Simulation summary

## the reaction CHC* → CH* + C* on Co/Si-terminated CoSi(100) precovered with 12.8 Si per nm², 1.17 nm² cell
r²SCAN+rVV10//rev-vdW-DF2 results
remark: the same calculation in rev-vdW-DF2 missed its lab check on clean surfaces' barriers; the barrier may be too high, as the path starts above the reactants' lowest state; the slab's lower magnetic state isn't used
energy barrier for the surface reaction from the adsorbed initial state: 1.37 eV
transition-state energy relative to that on the clean surface, both referenced to the gas phase: -0.08 eV

## neutral La atom interacting with a neutral W atom in vacuum, lowest-energy electronic solution found, vs. two non-interacting atoms
scalar-relativistic CCSD(T) results
remark: not checked against measurements; lacks spin-orbit coupling, which matters here
interatomic potential energy U(r) at r = 1.1 Å: 196.1 eV
interatomic potential energy U(r) at r = 1.2 Å: 124.6 eV
interatomic potential energy U(r) at r = 1.3 Å: 78.99 eV
interatomic potential energy U(r) at r = 1.4 Å: 49.14 eV
interatomic potential energy U(r) at r = 1.5 Å: 29.65 eV
interatomic potential energy U(r) at r = 1.6 Å: 17.03 eV

## AlOs in Pm-3m, bound Cl–vacancy pair, with the vacancy on the Os site,, Cl with 8 Al and 5 Os neighbors, including Os vacancy formation, chemical potentials from gaseous Cl₂ for Cl and the pure element for Os
RPBE on rescaled r²SCAN geometries results
remark: not checked against measurements
energy of solution ΔE_sol (ZPE not included): 3.15 eV
ZPE-corrected solution energy (ZPE from r2SCAN): 3.16 eV

## SiO₂/GaN (polar faces), Ga atom (bonded to 4 N at 1.84 to 1.97 Å; 1.8 Å from the defect's centre; 1.5 Å into the GaN from the interface at the N face (000-1) of GaN) at an N dangling bond (backed by three Ga) (charge -1; 1.0 Å into the GaN from the interface at the N face (000-1) of GaN) in a stack
PBEsol ΔSCF on HSE06 geometries results
remark: atoms' shifts narrowly missed their lab check; one small model of the interface
change in the same atom's Ga 2p binding energy on introducing the defect: -0.97 eV
contribution of initial-state effects to the gallium 2p XPS shift compared with the same atom without the defect: -0.93 eV
final-state component of the Ga 2p CLS vs. the same atom in the defect-free cell: -0.04 eV

## gas-phase dissociative electron attachment e⁻ + 2-C4F8 → CF3CFCF + CF3⁻, parent molecule: (E)-octafluoro-2-butene
r²SCAN-D4//ωB97X-D3(BJ) results
remark: not checked against measurements
thermochemical threshold at 0 K: 2.58 eV

## amorphous In-Ga oxide (In:Ga = 1:2), Ga atom (bonded to 4 O at 1.82 to 1.84 Å), defect-free, quenched sample 1
HSE06 on r²SCAN geometries results
remark: such values missed their lab check; a learned potential made the glass
⁷¹Ga quadrupolar coupling constant C_Q: -13.1 MHz

## gas-phase reaction Sn(OEt)2 → Sn(OH)(OEt) + C2H4
r²SCAN-D4//PBE0-D3(BJ) results
remark: not checked against measurements
reaction enthalpy change, ΔH_rxn (298 K): 60.4 kJ mol⁻¹

## ordered In₀.₁₂₅Al₀.₈₇₅N in Cm, substitutional antimony impurity at the aluminum site, ordered compound, not a random alloy, Wyckoff site 2a, 4 × N at d_avg = 1.91 Å
G0W0@r²SCAN + r²SCAN relaxation energies results
remark: a charge may not be stable; the host's gap may be too narrow; not converged with the cell's size; not checked against measurements
(0/-) level relative to the valence band maximum: 4.75 eV

## gaseous W(OH)⁺, quintet, cation of: hydroxotungsten
ωB97X-D3(BJ) results
harmonic wavenumber of normal mode 1 of 3 in order of increasing frequency: 677 cm-1
harmonic wavenumber of normal mode 2 of 3 in order of increasing frequency: 831 cm-1
harmonic wavenumber of normal mode 3 of 3 in order of increasing frequency: 3737 cm-1

## AlN(10-10), with one OH on each top Al and one H on each top N, Hf atom (bonded to 4 Cl, and to 2 O of the surface) of intact adsorbed HfCl4, coverage 1.08 per nm²
HSE06 ΔSCF on r²SCAN+rVV10 geometries results
remark: its lab check passed, but had no case like this; the surface is metastable, as it has a lower form; its calibration, in a metal, may not carry over; less sure for a transition metal in a compound
Hf 4f7/2 XPS binding energy referred to the vacuum level of the surface before adsorption and calibrated to a single measured peak: 21.96 eV

## gaseous MnCp2, name: bis(cyclopentadienyl)manganese
PBE0-D3(BJ)//ωB97X-D3(BJ) results
remark: a ground state's spin is unsure
VIE: 5.90 eV
AIE: 5.92 eV

## Cu₄Y₃Si₄ in Immm, r²SCAN geometry, a < b < c setting
LAK + Boltzmann transport with a constant mean free path results
remark: the same calculation in r2SCAN missed its lab check; so anisotropic that a polycrystal's value can lie far from the mean
ordinary RH at 295 K (H ∥ a, low-field limit, negative if electron-like): 3.89 ×10⁻¹⁰ m³/C
295 K ordinary Hall coeff. (low field, B along b, − for electrons, + for holes): 7.52 ×10⁻¹⁰ m³/C
weak-field ordinary Hall constant at 295 K for a c-axis field (positive if hole-like): 12.3 ×10⁻¹⁰ m³/C
direction-averaged ordinary low-field Hall coefficient RH at 295 K (negative for electrons): 7.91 ×10⁻¹⁰ m³/C

## β-gallia in C2/m, substitutional arsenic impurity at the gallium site, Ga_oct site, q = 0
HSE06 results
As–O distance (5th to 6th nearest O atoms): 2.38 Å
bond-stretching force constant k between As and its 5th through 6th closest O atoms: 0.1 eV/Å²

## dissociation of adsorbed SiHI₃ into SiHI₂* and I* on Si-terminated TaSi₂(10-12)
harmonic transition-state theory on RPBE//rev-vdW-DF2 results
base-10 logarithm of the reactive sticking coefficient at 300 °C: -10.4

## amorphous phase of In-Ga-Zn-O with 5:1:6 cation stoichiometry, Zn atom (bonded to 4 O; 2.40 Å from the defect) at interstitial H (charge -1; as a hydroxyl; nearest metals Zn at 2.4 Å, In at 2.6 Å, In at 2.8 Å, In at 2.9 Å and In at 3.1 Å)
LAK on r²SCAN geometries results
remark: such values missed their lab check; a learned potential made the glass; metals trap two of the electrons, and in HSE06 such forms are almost never as stable as charge +1; includes a lasting rearrangement of the glass
nuclear quadrupole coupling constant C_Q of ⁶⁷Zn: -19.4 MHz

## amorphous TiO2 with 4.1 OH per nm², reaction C5H7O2* + H* → Hacac at a full inhibitor layer of acetylacetone (enol) (bound by Hacac + OH* → C5H7O2* + H2O; 2.0 per nm²), 1.46 nm² cell
r²SCAN+rVV10 results
remark: one patch of a glass that a learned potential made
H–O separation at the saddle point for the bond that forms: 1.26 Å
O–H separation at the saddle point for the bond that breaks: 1.14 Å
O-Ti interatomic distance at the TS geometry (shorter of two bonds broken in the reaction): 1.92 Å
oxygen–titanium distance in the transition state for the longer of the two such bonds broken in the reaction: 3.16 Å
minimum possible magnitude of the transition state's imaginary frequency: 153 cm-1
zero-point energy (ZPE) correction to the activation barrier: -0.12 eV

## LaF3(0001), reaction La* + F* + CH3COOH(g) → La(CH3COO)* + HF(g) at a top La atom (originally bonded to 9 F), 1.33 nm² cell
r²SCAN+rVV10 results
remark: not checked against measurements
ligand-uptake reaction energy: -0.04 eV

## bare CoSi2(111), ending in a Si-Co-Si trilayer, F atom (in F3S; bonded to S; one of 3 alike) of reacted SF6 (split into F3S (on Co) and 3 × F (on Si)), coverage 0.91 per nm²
r²SCAN on r²SCAN+rVV10 geometries results
remark: other products may be lower
net Bader charge of the fluorine atom in the ground state: -0.66 e
Bader atomic charge q(F) in the core-hole final state, hole charge counted: 0.01 e
Bader electrons gained by the adsorbate upon core-hole creation (overestimates the charge transfer): 0.80

## alpha-aluminium oxide in R-3c, substitutional magnesium impurity at the aluminum site, charge +1, spin 1, about C1 symmetry, nucleus: O with 4 Al at 1.87 to 2.02 Å, 2.48 Å from the atom with the most spin
HSE06 results
oxygen-17 hyperfine interaction tensor eigenvalue closest to zero: 3.13 MHz
intermediate-magnitude principal value of the ¹⁷O hyperfine tensor: 3.23 MHz
¹⁷O HFC principal value Aii (greatest in magnitude): -34.6 MHz
core-polarization contribution to the ¹⁷O isotropic hyperfine coupling constant: 10.5 MHz

## the gas-phase reaction GeH3(iPr) → GeH4 + propene
CCSD(T)//PBE0-D3(BJ) results
remark: not checked against measurements
reaction enthalpy change, ΔH_rxn (298 K): 97.6 kJ mol⁻¹

## Si(111) capped by a monolayer of H, one on each topmost Si, etch step (*Si)2SiF2 + HF(g) + HF(g) → (*Si)SiF3 + *SiH + HF(g) (HF breaking the Si-Si back bond, with a second HF as the proton's relay; once the site has reacted with 1 HF), periodic surface cell, 1.15 nm² in area
rev-vdW-DF2//r²SCAN+rVV10 results
remark: not checked against measurements
E_ads of both molecules together before reaction (negative if bound): -0.67 eV
ΔE (separated reactants → separated products): -1.07 eV
energy of reaction from the isolated reactants to the adsorbed products, without desorption: -1.28 eV
desorption energy of the product molecule: 0.21 eV

## amorphous phase of In-Ga-Zn-O with 10:1:1 cation stoichiometry, O atom (bonded to 2 In and 1 Zn; to 3 In and 1 Zn without the defect; 3.00 Å from the defect) at an O vacancy holding one H (charge +1; as H on metal; the missing O was bonded to 3 In; nearest metals In at 2.1 Å, In at 2.3 Å, In at 2.4 Å, In at 2.9 Å and Zn at 3.2 Å)
HSE06 on r²SCAN geometries results
remark: such values missed their lab check; a learned potential made the glass
C_Q (e²qQ/h) of ¹⁷O: 4.54 MHz

## Zr–O bond cleavage in the zirconium silicate cluster model Zr(OH)₃–OSi(OH)₃ by aqueous H₂O₂ with the reagent's O–O bond left intact, 3 extra explicit H2O, [etchant] = 1 M, incoming ligand coordinates to the metal first
ωB97M-V/SMD//B3LYP-D4 results
remark: this method missed its lab check; includes the metal's uptake of water; the metal may hold too few waters; forms with a further bridge, which can be much lower, were left out
ΔG of the reactant complex vs. separated reactants (25 °C): -13.2 kJ mol⁻¹
ΔG of TS1 for Zr-O bond formation at 25 °C with respect to the separate reactants: -6.3 kJ mol⁻¹
Gibbs free energy of the first intermediate (bond intact, new non-water ligand on the metal) relative to the separated reactants at 25 °C: -29.2 kJ mol⁻¹
TS2 free energy vs. free reactants (3 H transfers, 25 °C): -2.1 kJ mol⁻¹
Gibbs free energy of the second intermediate (bond intact, new non-water ligand on the metal) relative to the separated reactants at 25 °C: -45.6 kJ mol⁻¹
ΔG(separated reactants → TS3, 25 °C) for Zr–O formation coupled with 2 H transfers: -14.6 kJ mol⁻¹

## heavily boron-doped ZnO (P63mc, 2.78% of the zinc replaced, 1.2×10²¹ dopant atoms/cm³), neutral dopants in a periodic supercell, undoped r2SCAN lattice parameters, without SOC
LAK on r²SCAN geometries results
remark: not checked against measurements
Fermi energy EF above the conduction-band minimum (CBM): 1.158 eV